r2SCAN+rVV10 run on Cs2SrSnBr6 in P4/mmm finished: zz component of the Cs electric-field-gradient tensor in its principal axis system = 0.029 ×10²¹ V/m², electric field gradient asymmetry η at the cesium nucleus = 0.00, unsigned quadrupole coupling constant (QCC) of Cs = 0.0024 MHz, highest NQR transition frequency for Cs = 0.0005 MHz, zz component of the Sr electric-field-gradient tensor in its principal axis system = 1.90 ×10²¹ V/m², electric field gradient asymmetry η at the strontium nucleus = 0.00
r2SCAN+rVV10 run on BaCaMgBi2 in Cmc21 finished: volume per atom = 34.6 Å³ per atom
r2SCAN+rVV10 run on tetragonal BiYS in P4/nmm, tetragonal finished: N(E_F) including spin-orbit coupling = 0.29 per eV per atom
DFT-r2SCAN run on monoclinic Sn₂Au₄La₃ in C2/m, monoclinic finished: real relative permittivity (n² − k²) at 633 nm = -1.7, imaginary part of the dielectric constant at a wavelength of 633 nm = 18
r2SCAN shifted to the HSE06 gap run on Zn3Ga2Cr12S24 in I-4m2 finished: n_∞ = 2.83, electronic dielectric constant = 7.99, n(589 nm) = 3.24, static electronic birefringence = 0.009, birefringence Δn at 589 nm = 0.046, E_onset (direct absorption, α = 1/μm) = 2.17 eV
DFT-r2SCAN run on cubic GaZnPdSc in F-43m, cubic finished: CIE 1976 lightness = 75, CIELAB red-green coordinate a* = 5, CIELAB b* (+ yellow, − blue) = 14, CIELAB chroma C* = 15
r2SCAN+U run on monoclinic InCe₂KBr₈ in P2/m, monoclinic finished: E_f = -1.91 eV/atom
DFT-r2SCAN run on tetragonal Ga₂AuPdMg₂Li₂ in P-4m2, tetragonal finished: number of electrons in occupied 4d states per Pd atom = 9.5, E_F-referenced center of mass of the occupied Pd 4d partial DOS = -3.50 eV, number of electrons in occupied 5d states per Au atom = 9.7, E_F-referenced center of mass of the occupied Au 5d partial DOS = -5.35 eV, number of electrons in occupied 4s states per Ga atom = 1.4, E_F-referenced center of mass of the occupied Ga 4s partial DOS = -6.61 eV
r2SCAN+U+rVV10 run on triclinic Fe₂Cl₁₃ in P-1, triclinic finished: number of electrons in occupied 3d states per Fe atom = 5.9, VBM-referenced center of mass of the occupied Fe 3d partial DOS = -5.86 eV, number of electrons in occupied 3p states per Cl atom = 5.2, VBM-referenced center of mass of the occupied Cl 3p partial DOS = -2.30 eV
DFT-r2SCAN run on orthorhombic In₃Zn₂Ca₃ in Cmcm, orthorhombic finished: Ca 3d partial density of states at the Fermi level per eV per Ca atom = 0.48, Zn 3d partial density of states at the Fermi level per eV per Zn atom = 0.011, In 5s partial density of states at the Fermi level per eV per In atom = 0.036, In 5p partial density of states at the Fermi level per eV per In atom = 0.75
DFT-r2SCAN run on orthorhombic RhSrO₂ in Cmcm, orthorhombic finished: bare plasma frequency ω_pl = 3.04 eV, √⟨v_F²⟩ = 4.61 ×10⁵ m/s, resistivity–mean free path product (ρλ) = 30.1 ×10⁻¹⁶ Ω m², minimum plasma frequency = 0.45 eV, Drude plasma energy (maximum over directions) = 5.20 eV, product of resistivity and electron mean free path along the most favourable axis = 10.8 ×10⁻¹⁶ Ω m²
DFT-r2SCAN run on tetragonal PtRhCaGe₂ in I-4m2, tetragonal finished: CIE 1976 lightness = 74, CIELAB red-green coordinate a* = 6, CIELAB b* (+ yellow, − blue) = 7, CIELAB chroma C* = 9
DFT-r2SCAN run on tetragonal Nb₂Zr₅ in I4/mmm, tetragonal finished: interband imaginary permittivity ε″ at 0.5 eV = 91, interband imaginary permittivity ε″ at 0.75 eV = 59, interband imaginary permittivity ε″ at 1 eV = 43, interband imaginary permittivity ε″ at 1.25 eV = 28, interband imaginary permittivity ε″ at 1.5 eV = 22, interband imaginary permittivity ε″ at 2 eV = 15
DFT-r2SCAN run on monoclinic Zn₃Mn₄Cr₂N₃ in C2/c, monoclinic finished: calculated bandgap energy = 0.00 eV
DFT-r2SCAN run on Tl2GaCrO6 in C2/m finished: calculated electronic band gap E_g with SOC included = 0.00 eV
DFT-r2SCAN run on monoclinic BiNbZr₃ in C2/m, monoclinic finished: G = 45.6 GPa, modulus of elasticity in tension = 119 GPa, Poisson's ratio = 0.30, density ρ = 8.36 g cm⁻³, hydrostatic bulk modulus = 101 GPa, A_U = 0.19